First-principles data

When NaCaAs [F-43m, #216] is calculated with r2SCAN+rVV10, the energy separation between the two highest valence bands is 0.00 eV. We ran r2SCAN meta-GGA on Pd8SnBi2 [C2/m] and found that its formation energy is -0.32 eV atom⁻¹. When Rb3NaPu2Se6 [C2/m, #12] is calculated with r2SCAN+rVV10, the average net Bader charge per Rb atom is 0.79 e, the average net Bader charge per Na atom is 0.86 e, the average net Bader charge per Pu atom is 1.85 e and the average net Bader charge per Se atom is -1.16 e. When RbAg2ZnF5 [Immm, #71] is calculated with r2SCAN + SOC, the band gap Eg including spin-orbit coupling (r2SCAN) is 1.90 eV. We ran r2SCAN meta-GGA on TlCr3Se5 [C2/m, #12] and found that its absolute difference between majority- and minority-spin VBM energies is 0.22 eV and its onset of opposite-spin states above the bottom of the conduction band is 0.08 eV. We ran r2SCAN meta-GGA on MnPtGa [P-6m2, #187] and found that its real permittivity ε′ at 633 nm is 2.1 and its imaginary permittivity ε″ at 633 nm is 16. When Tl2GaF8 [C2/m, #12] is calculated with r2SCAN meta-GGA, the CIELAB lightness L* is 19, the a* (CIELAB colour) is 19, the colour coordinate b* is -6 and the colour coordinate C* (CIELAB) is 20. We ran GW (G₀W₀@r2SCAN) on rocksalt LiBr [Fm-3m, #225] and found that its theoretical bandgap is 7.76 eV. Experimentally, it has a band gap of 7.6 eV (NaCl structure). When Hf6RuSi2 [P-62m, #189] is calculated with r2SCAN meta-GGA, the spectral width of the hyperbolic regime is 0.00 eV and the mean interband ε″ (800–2500 nm) is 39. When PaFeCoH6 [P-6m2] is calculated with r2SCAN meta-GGA, the magnetic moment per atom is 0.14 μ_B/atom. When Ti12Zn3Ga [P4/mmm, #123] is calculated with r2SCAN meta-GGA, the ρλ figure of merit along the worst transport axis is 19.9 ×10⁻¹⁶ Ω m². We ran r2SCAN meta-GGA on Zr5Te4 [I4/m] and found that its per-atom electron population of the occupied Zr(4d) states is 3.3, its barycentre of the filled part of the Zr 4d band referenced to the Fermi energy is -1.86 eV, its per-atom electron population of the occupied Te(5s) states is 1.7, its barycentre of the filled part of the Te 5s band referenced to the Fermi energy is -12.22 eV, its per-atom electron population of the occupied Te(5p) states is 4.3 and its barycentre of the filled part of the Te 5p band referenced to the Fermi energy is -3.97 eV. We ran r2SCAN meta-GGA on Tl2SiF6 [Fm-3m] and found that its modulus of rigidity (G) is 6.2 GPa, its Young's modulus is 17.2 GPa, its transverse contraction ratio is 0.39, its crystal density is 6.08 g/cm^3, its bulk modulus (K) is 25.6 GPa and its universal anisotropy factor AU is 0.00. Experiment gives it a density of 5.72 g/cm³. We ran r2SCAN meta-GGA on BaAu3Ge [P4/nmm] and found that its optical reflectivity R at 450 nm is 49 %, its optical reflectivity R at 550 nm is 51 %, its optical reflectivity R at 633 nm is 53 % and its optical reflectivity R at 650 nm is 54 %. We ran r2SCAN meta-GGA on Mn3RhS6 [R-3, #148] (remark: metallic, and in good metals electrons carry most of the heat) and found that its ratio of bulk modulus to shear modulus is 2.02, its P-wave velocity VP is 5.00 km s⁻¹, its shear wave velocity is 2.73 km s⁻¹, its average sound velocity is 3.04 km s⁻¹, its θD is 349 K and its minimum lattice thermal conductivity κ_min is 0.86 W/m-K. We ran r2SCAN+rVV10 on La2YCuTe5 [Cmc21] and found that its m*_DOS (electrons) is 0.45 m_0, its CB effective density of states at 300 K is 7.6e+18 cm⁻³, its splitting between the lowest and second-lowest conduction bands is 0.36 eV, its effective mass of a hole (m*h) is 0.47 m_0, its valence-band density-of-states effective mass is 0.54 m_0 and its effective valence band density of states (300 K) is 1e+19 cm⁻³. We ran r2SCAN meta-GGA on LaHfNbIr2 [I-4m2] and found that its compression modulus is 148 GPa. We ran r2SCAN meta-GGA on NbMnSi [P-62m, #189] and found that its ρλ figure of merit along the worst transport axis is 28.6 ×10⁻¹⁶ Ω m². We ran HSE06 hybrid DFT on CoOF3 [C2/m, #12] and found that its size of the largest magnetic moment inside any cobalt atomic sphere is 3.16 Bohr magnetons, its size of the largest magnetic moment inside any oxygen atomic sphere is 0.56 Bohr magnetons and its size of the largest magnetic moment inside any fluorine atomic sphere is 0.21 Bohr magnetons. When YSc2 [Cmcm, #63] is calculated with r2SCAN meta-GGA, the spectral width of the hyperbolic regime is 0.00 eV and the mean interband ε″ (800–2500 nm) is 26. We ran GW (G₀W₀@r2SCAN) on Ca2ZnGe2O7 [P-421m, #113] and found that its theoretical direct band gap is 5.97 eV, its Z(VBM) is 0.79, its quasiparticle renormalization factor Z at the CBM is 0.85, its theoretical fundamental gap including spin–orbit effects is 5.97 eV and its theoretical smallest direct gap including spin–orbit coupling (SOC) is 5.97 eV. We ran r2SCAN+rVV10 on Nb4MoS10 [R3m] and found that its compression modulus is 53 GPa. We ran r2SCAN+U on BaNi2F8 [C2, #5] and found that its electron effective mass at 7° from the normal to the bc plane is 2.3 m_0, its effective mass of electrons at an angle of 7° to the crystallographic c axis is 5.2 m_0 and its me* along b is 7.4 m_0. When Ca2FeIrO6 [P21/c] is calculated with HSE06 hybrid DFT, the theoretical direct band gap is 1.44 eV. We ran r2SCAN+rVV10 on Tl4Sc3PaTe8 [R-3m] and found that its volume per atom is 32.1 Å3/atom. We ran r2SCAN meta-GGA on Ca2Y5Fe2 [Cmce, #64] and found that its average net Bader charge per Ca atom is 0.87 e, its average net Bader charge per Y atom is 0.52 e and its average net Bader charge per Fe atom is -2.17 e. When Sr3AlN3 [P21/c, #14] is calculated with r2SCAN meta-GGA, the volume per atom is 17.0 Å3/atom. When Sc6SnSi2 [Immm] is calculated with r2SCAN meta-GGA, the formation energy is -0.65 eV atom⁻¹. When Hf3TaB4 [Pm] is calculated with r2SCAN meta-GGA, the ε2 at 3 eV excluding the intraband (Drude) term is 14 and the ε2 at 5 eV excluding the intraband (Drude) term is 9.7. We ran r2SCAN meta-GGA on Cs3Ba(AsO4)2 [C2/m, #12] and found that its main component Vzz of the EFG tensor at Ba is 2.18 ×10²¹ V/m², its η of the EFG at Ba is 0.46, its magnitude of CQ(Ba) is 12.4 MHz, its highest nuclear quadrupole resonance frequency of barium is 6.42 MHz, its main component Vzz of the EFG tensor at As is 3.02 ×10²¹ V/m² and its η of the EFG at As is 0.06. We ran r2SCAN meta-GGA on Y4ZnSe3 [Pm-3m, #221] and found that its per-atom electron population of the occupied Y(4d) states is 2.3, its barycentre of the filled part of the Y 4d band referenced to the Fermi energy is -2.60 eV, its per-atom electron population of the occupied Zn(3d) states is 9.9, its barycentre of the filled part of the Zn 3d band referenced to the Fermi energy is -6.91 eV, its per-atom electron population of the occupied Se(4p) states is 4.6 and its barycentre of the filled part of the Se 4p band referenced to the Fermi energy is -4.68 eV. When CaMgGa2 [Pnma, #62] is calculated with r2SCAN meta-GGA, the formation energy is -0.42 eV atom⁻¹.